PBEsol on r²SCAN+rVV10 geometries predicts that a freestanding (100)-oriented film of rocksalt GaN (Fm-3m, 4 cation layers thick) (clean surface) (remark: not checked against measurements) has a surface energy (mean of both faces) of 1.04 J/m², an energy relative to the bulk wurtzite (P63mc) phase of 1163.2 meV per cation, an energy of the crystal that it was cut from relative to the bulk wurtzite (P63mc) phase of 873.2 meV per cation and a magnitude of the difference between its faces' vacuum levels of 0.00 eV.

transition-state theory with Eckart tunneling on PW6B95-D3(BJ)//ωB97X-D3(BJ) predicts that the silylation channel of the gas-phase YCl3 + SiH4 reaction leading to Y(SiH3)Cl2 + HCl (remark: not checked against measurements; in ωB97M-V at 300 °C it's limited by the products' separation, so only an upper bound) has a log10 of the rate constant in cm³ molecule⁻¹ s⁻¹ (100 °C, high-pressure limit) of -39.6, a log10 of the rate constant in cm³ molecule⁻¹ s⁻¹ (200 °C, high-pressure limit) of -32.9, a log10 of the rate constant in cm³ molecule⁻¹ s⁻¹ (300 °C, high-pressure limit) of -28.5 and a log10 of the rate constant in cm³ molecule⁻¹ s⁻¹ (400 °C, high-pressure limit) of -25.4.

LAK on r²SCAN geometries predicts that an H atom (of a hydroxyl; nearest O at 0.982 and 1.96 Å; its O has Zn at 1.98 Å (which has 4 O), In at 2.17 Å (5 O), In at 2.58 Å (5 O)) at interstitial H (charge +1; as a hydroxyl; nearest metals Zn at 2.5 Å, In at 2.6 Å, In at 2.9 Å, In at 3.1 Å and Ga at 3.2 Å) in amorphous multicomponent oxide with In, Ga and Zn cations in a mole ratio of 4:2:3 (remark: such values missed their lab check, which had only other elements; a learned potential made the glass) has a quadrupole coupling C_Q of ²H of 0.244 MHz and a field-gradient asymmetry η of 0.06.

rev-vdW-DF2//r²SCAN+rVV10 predicts that the reaction MoOF4 → MoOF3* + F* on bare W(110) (1.13 nm² cell) (remark: r2SCAN+rVV10 missed its lab check on barriers; a lower path may exist; other bonds change too) has a transition-state energy (relative to the separated reactants) of -3.50 eV.

DFT (PBEsol) gives antipolar orthorhombic (Pbca) Hf0.5Zr0.5O2 with Si on 6.25% of the cation sites (clamped to the polar phase's (111) plane at +2% biaxial strain, in its own lowest orientation, one quasi-random Hf15Zr15Si2O64 cell) (remark: not checked against measurements) an energy relative to the monoclinic film of 49.3 meV per formula unit.

RPBE-D3//r²SCAN+rVV10 gives HCl adsorbed on α-cristobalite SiO2(101) with 4.9 OCH3 per nm² (coverage 0.61 per nm², intact) (remark: not checked against measurements) an adsorption energy (negative if bound) of -0.34 eV.

PBE0-D3(BJ) gives the gas-phase reaction Zr(OMe)3(OiPr) → Zr(OH)(OMe)3 + propene a magnitude of the transition state's imaginary frequency of 1802 cm-1, a C-H distance in the transition state (breaking bond) of 1.309 Å, a O-C distance in the transition state (breaking bond) of 2.023 Å and a O-H distance in the transition state (forming bond) of 1.349 Å.

DFT (PBEsol) predicts that O vacancy (V_O) in an MIM stack of amorphous Al2O3 with Pt(111) electrodes (distance to the outermost electrode plane 3.2 Å, interface 1, in am-Al2O3, coordination 3 Al, sheet density 9.9×10¹³ cm⁻²) (remark: one site in one model; the defect moves or rebonds away from this site) has a number of Bader electrons that the electrode gains from the defect of 1.17.

HSE06 on r²SCAN geometries gives an O atom (bonded to 3 In and 1 Zn; 2.89 Å from the defect) at interstitial H (charge -1; as H on metal; nearest metals Zn at 1.8 Å, In at 2.0 Å, In at 2.4 Å, Ga at 2.7 Å and Ga at 2.7 Å) in melt-quenched amorphous InGaZnO4 (quench rate 3 K/ps) (remark: such values missed their lab check; a learned potential made the glass; usually not the lowest form at this charge) a quadrupole coupling C_Q of ¹⁷O of -2.36 MHz.

LDA on r²SCAN+rVV10 geometries gives a slab model of the monoclinic Hf0.5Zr0.5O2 (111) surface (P21/c, free-standing, 4 cation layers) (clean surfaces, Hf and Zr occupying alternate lattice planes) (remark: not checked against measurements) a surface energy (mean of both faces) of 1.59 J/m², an energy relative to the bulk monoclinic (P21/c) phase of 606.2 meV per cation and a magnitude of the difference between its faces' vacuum levels of 0.01 eV.

ωB97M-V/C-PCM//B3LYP-D4 with no outer waters and a literature proton hydration energy predicts that the formation of [Hf(CO3)(OH)2(H2O)3] from [Hf(OH)4(H2O)2], HCO3⁻ and H⁺ in aqueous solution with release of H2O (ligand, in any protonation state: carbonate) (remark: not checked against measurements, and ωB97M-V/SMD's mean absolute error on binding constants is 8.1 log units) has a log10 of the equilibrium constant at 25 °C of 10.4.

r²SCAN + SOC + Boltzmann transport with a constant mean free path predicts that Al2 Ge2 Sr3 (space group No. 71) (r2SCAN-relaxed structure, a < b < c) (remark: the same calculation in r2SCAN missed its lab check; so anisotropic that a polycrystal's value can lie far from the mean) has an apparent carrier density from the size of the mean Hall coefficient at 295 K of 2.96 ×10²² cm⁻³ and a Hall mobility at 295 K per nm of mean free path of 0.476 cm²/(V s).

r²SCAN+rVV10 predicts that non-polar orthorhombic (Pbcn) HfO2 with Al on 12.5% of the cation sites, Ti on 6.25% of the cation sites and compensating vacancies on 3.12% of the O sites (stress-free, one quasi-random Hf26Al4Ti2O62 cell) has a volume per cation site of 34.79 Å³.

vdW-DF2 gives Cl2 adsorbed on bare TiN(100) (coverage 0.86 per nm², reacted: split into 2 × Cl (on Ti), 1 Cl-Cl bond opened) (remark: the same calculation in r2SCAN+rVV10 missed its lab check) a reactive adsorption energy from the gas (negative if exothermic) of -5.22 eV.

rev-vdW-DF2 predicts that the reaction Ti(C2H5)CpCl2* + H* → TiCpCl2* + C2H6* on Al-terminated Al3Ti(110) (remark: this method puts whole depositions too far uphill; a bond is so stretched that an adsorbate may be little more than its pieces) has a reaction energy (each species adsorbed separately) of -1.17 eV.

harmonic transition-state theory on RPBE//rev-vdW-DF2 predicts that the reaction OCCHCO* → CHCO* + CO* on Ru(10-11) has a log10 of the forward rate constant in s⁻¹ (200 °C) of 6.9, a log10 of the forward rate constant in s⁻¹ (300 °C) of 8.2, a log10 of the forward rate constant in s⁻¹ (400 °C) of 9.0 and a log10 of the backward rate constant in s⁻¹ (300 °C, per site at unit coverages) of 2.0.